Task: estimate the DFT (r2SCAN) result for CoPdH$_2$ (space group C2/m).
Answer: bulk elastic modulus 145 GPa

Task: estimate the hybrid DFT (HSE06) result for Ga2Al4O9 (space group P-3c1).
Answer: calculated minimum direct band gap 6.72 eV, calculated electronic band gap E$_g$ with SOC included 6.66 eV, mass density 4.90 g/cm^3 and decomposition energy (negative if stable) 18 meV atom⁻¹

Task: estimate the DFT (r2SCAN) result for Zn3BeS4 (space group R3m).
Answer: mass density 3.78 g/cm^3, decomposition energy (negative if stable) 37 meV atom⁻¹ and cohesive energy per atom 3.51 eV/atom

Task: estimate the r2SCAN+rVV10 with the gap of HSE06, with independent particles result for MgMo$_2$N$_4$H$_2$ (space group P-3m1).
Answer: highest principal refractive index n$_{max}$ (1550 nm) 3.41

Q: What does r2SCAN+D4 give for BiSbS$_3$ (space group Pnma)?
A: The mass density is 5.68 g/cm^3 and the decomposition energy (negative if stable) is 2 meV atom⁻¹.

Task: estimate the DFT (r2SCAN) result for Co$_4$Al$_2$O$_9$ (space group P-3c1).
Answer: mass density 5.68 g/cm^3, decomposition energy (negative if stable) 20 meV atom⁻¹ and cohesive energy per atom 5.41 eV/atom

Task: estimate the r2SCAN, from the optical spectrum result for Y$_3$Ge$_7$ (space group Cmmm).
Answer: free-carrier plasma frequency ω$_p$ 4.53 eV

Task: estimate the DFT (r2SCAN) result for Hf2Zr3AlSi2N (space group C2/c).
Answer: mean atomic volume 17.1 A^3/atom